DFT results

Nb3TeCl7 [P-3m1]; HSE06; theoretical layer band gap: 1.67 eV
CrIrCl6 [C2]; HSE06; theoretical layer band gap: 3.12 eV
Sc0.233Ti0.767N [Fm-3m], random solid solution; r2SCAN (remark: Its Ti was calculated without spin, though such an ion may have a moment. In our three tests the state with spin was the lower, so these values may be a wrong state's); energy of formation: -1.99 eV/atom
Eu3As2S8 (10-11) [R-3c], S termination above As, from the bulk band edges; HSE06; ionization energy: 5.57 eV
Ge0.893Sn0.107S [Pnma], random solid solution; r2SCAN+rVV10; mixing energy: 2.6 meV/atom; interaction parameter: 0.054 eV per shared site; density: 4.23 g/cm³; volume above Vegard's law: 0.4 %
Sr3Ga2O6 [I4/mmm], neutral Ga vacancy (VGa), Ga-rich; r2SCAN; defect formation energy: 7.17 eV
tantalum triselenide [P21/m], Se_Ta + Ta_Se antisite pair, charge: 0; r2SCAN+rVV10 (remark: ends as another defect, in which an exchanged atom lies far from the site that it was given); energy to exchange two nearby atoms: 4.67 eV
6H-Ba3InRu2O9; r2SCAN; nearest neighbours (Ru–O): 1.94 Å; nearest neighbours (In–O): 2.14 Å; nearest neighbours (Ba–O): 2.88 Å
Zn2SeS [R3m], Ce on Zn's site, site 3a at 0 0 0.49, in the growth that favours it most; r2SCAN with HSE06 band edges (remark: further charges may be stable); formation energy with Fermi level in mid gap: 1.52 eV
Hf2GaC (10-10) [P63/mmc], Ga (out of Hf2Ga) termination above 2 Hf (out of Hf2Ga) and 2 C; r2SCAN; surface energy: 1.96 J/m2
NaAu(CN3S2)2·3H2O (010) [P-1], H termination above H and O, from the bulk band edges; HSE06; electron affinity: 3.05 eV
ZnSO4 [Pnma], interstitial H; HSE06 (remark: By its imaginary polar vibration the perfect crystal would distort at 0 K, and these numbers are for the undistorted form); transition level above valence band (+1/-1): 4.72 eV; transition level below conduction band (+1/-1): 1.51 eV
Ir3Ge7 [Im-3m], Ge_Ir + Ir_Ge antisite pair, charge: 0; r2SCAN; energy to exchange two nearby atoms: 3.03 eV
Zr3Zn3C (100) [Fd-3m], Zr termination above 2 Zn; r2SCAN; work function: 3.91 eV
ordered In0.875Al0.125As [F-43m]; r2SCAN+rVV10; energy of formation: -0.38 eV/atom
magnesium orthovanadate [R-3m], Li incorporated on the Mg sublattice (Li_{Mg}); r2SCAN with HSE06 band edges (remark: further charges may be stable); unpaired electrons (charge 0): 1; unpaired electrons (charge -1): 0.00